LAK on r²SCAN geometries predicts that an O atom (neighbours Ga at 1.76 Å (which has 4 O), Zn at 1.96 Å (3 O), Zn at 1.97 Å (3 O); 2.61 Å from the defect) at an O vacancy holding two H (charge 0; as two H on metals; the missing O was bonded to 1 In and 3 Zn; nearest metals Zn at 1.9 Å, In at 2.0 Å, Zn at 2.1 Å, Zn at 2.9 Å and Zn at 3.1 Å) in amorphous InGaZnO4 of low density (4.75 g/cm³) (remark: such values missed their lab check; a learned potential made the glass) has a quadrupole coupling C_Q of ¹⁷O of -3.23 MHz and a field-gradient asymmetry η of 0.53.